DFT results

When GaTiF6 (P-1) is calculated with r2SCAN+U, the effective density of states for holes at T = 300 K is 1.9e+21 cm⁻³.
When Al3CoSn2Zr3 (P-62m, No. 189) is calculated with DFT (r2SCAN), the real permittivity ε′ at 633 nm is 4.1 and the imaginary relative permittivity (2nk) at 633 nm is 22.
We ran DFT (r2SCAN) on Sn3Yb (Pm-3m, No. 221) and found that its EFG Vzz (Yb) is 0.00 ×10²¹ V/m², its EFG Vzz (Sn) is 14.3 ×10²¹ V/m² and its electric field gradient asymmetry η at the tin nucleus is 0.00.
When Cu3S3Tm (trigonal, P-3) is measured, the density is 6.34 g/cm³ (direct density measurement). When Cu3S3Tm (R-3, No. 148) is calculated with DFT (r2SCAN) (remark: 4f levels left out), the hull distance is 0.0 meV/atom and the D_calc is 6.33 g/cm3.